DFT results

Crystal	Case	Functional	Remark	Average anion displacement during polarization switching, measured against the cations [Å]	Mean effective charge of an anion over its switching displacement [e]
polar orthorhombic HfO2 (space group 29) with cation-site La at 6.25% and compensating O vacancies on 1.56% of the O sublattice	(111) film at +3% biaxial strain, one quasi-random Hf30La2O63 cell, uniform polarization reversal through the tetragonal structure	r2SCAN+rVV10	the tetragonal structure is no minimum here, so the path may pass by others	0.432	-1.90